Task: estimate the r²SCAN+SOC result for orthorhombic LaGaOS₂ [Pbcm, No. 57].
Answer: spin-splitting energy ΔE (VB) 0.00 meV, α (VB spin splitting) 0.00 eV Å, spin splitting of the conduction band 0.00 meV and coefficient α of the linear-in-k spin splitting in the conduction band 0.00 eV Å

Task: estimate the r²SCAN result for cubic Si₃As₄ [P4̄3m, No. 215].
Answer: nearest-neighbour Si–As distance 2.40 Å

Q: What does r²SCAN+rVV10 shifted to the HSE06 gap give for rhombohedral FrTlCl₂ [R3̄m, No. 166]?
A: The n(E ⊥ c) at 589 nm is 1.86 and the real part of the refractive index for E ∥ c at 589 nm is 1.84.

Q: What does r²SCAN give for triclinic Na₂UW₂O₁₀ [P1̄, No. 2]?
A: The C45 is 5.5 GPa, the C46 is 3.9 GPa and the C56 is 0.3 GPa.

Q: What does r²SCAN give for orthorhombic LiMg₂AlS₄ [Pmn2₁, No. 31]?
A: The mean Bader charge on lithium atoms is 0.89 e, the mean Bader charge on magnesium atoms is 1.68 e, the mean Bader charge on aluminum atoms is 2.36 e and the mean Bader charge on sulfur atoms is -1.65 e.

Q: What does r²SCAN give for rhombohedral La₆RhIrPt₂ [R3, No. 146]?
A: The C15 is 0.3 GPa.

Task: estimate the r²SCAN+U result for monoclinic CrOF [P2₁/m, No. 11].
Answer: magnetization M 0.00 μB per atom

Task: estimate the r²SCAN result for TaVCo2Ge2 [Pm].
Answer: mean atomic volume 14.4 Å³ per atom